formula, space group, system, functional, remark, result
bcc SF6, -, at 4 GPa, HSE06+D3, doubtful: two programs disagree under rev-vdW-DF2, ΔV/V -15.38 %
AlB5N5P, P-6m2, -, DFT (LDA), doubtful: the gap is so narrow that the bands may be crossed or inverted, calculated lowest direct band-gap energy E_dir 1.332 eV
ordered Hg0.5Zn0.5O, R-3m, -2.4% biaxial strain in the (10-10) plane, hybrid DFT (HSE06), doubtful: a label or description may not fit the structure that was computed, calculated lowest direct band-gap energy E_dir 2.660 eV; hole effective mass m_h* harmonically averaged over directions 1.074 m_0; total energy per atom referenced to zero strain 12.17 meV atom⁻¹; average in-plane stress (tensile positive) -4.936 GPa
WSn3S2Se6, P3m1, -, rev-vdW-DF2, -, volume per atom 23.3 Å3/atom
cesium yttrium sulfide (CsYS2), P6_3/mmc, -, MACE-MPA-0 (machine-learned potential), -, single-crystal elastic constant C44 23.21 GPa; Poisson's ratio from the Hill-averaged bulk and shear moduli 0.242; isotropic aggregate V_P 4.297 km s⁻¹; transverse elastic wave velocity in the polycrystal 2.506 km s⁻¹; Debye temperature from elastic constants 268.1 K
Hf-Pt compound Hf2Pt3, Cmcm, -, PET-MAD-S 1.6 (machine-learned potential), -, lowest q = 0 optical phonon frequency ν_opt (minus sign if imaginary) 49.68 1/cm
Co-Al compound Co2Al3, P6_3/mmc, at 6 GPa, LAK, -, "near-Fermi-level density of states (DOS, window half-width ≈ 0.2 eV) 0.708 states/eV per atom"
SrCu2S4, I41/a, -, MACE-MPA-0 (machine-learned potential), -, lowest q = 0 optical phonon frequency ν_opt (minus sign if imaginary) 44.35 1/cm
Pt-Pd compound Pt4Pd5, I4/mmm, at 4 GPa, DFT (PBEsol), -, volume per atom 14.6 Å3/atom
C3H3BrN2Se3, P21/m, -, MACE-MPA-0+D3(BJ) (machine-learned potential), doubtful: it relaxed to a cell whose proportions differ from the given one's by over 8%, formation energy from the elements 0.17 eV/atom
hafnium zirconium vanadium sulfide (HfZrVS6), P3m1, -, rev-vdW-DF2, -, magnetic moment 0.11 μB per atom
AgHg2GaSe2S2, P1, -, hybrid DFT (HSE06), doubtful: it includes the strain energy of another functional's geometry, formation energy from the elements -0.43 eV/atom